DFT results

| Crystal | Symmetry | Theory | Hydrostatic pressure coefficient of the energy gap [meV/GPa] | Calculated volume deformation potential of the band gap a_V [eV] | Calculated change in the smallest direct energy gap per unit volumetric strain [eV] | Hydrostatic bulk modulus [GPa] |
|---|---|---|---|---|---|---|
| Na2BaSi2O6 | P2_1 | DFT (r2SCAN) | 76.1 | -4.66 | -4.73 | 61.2 |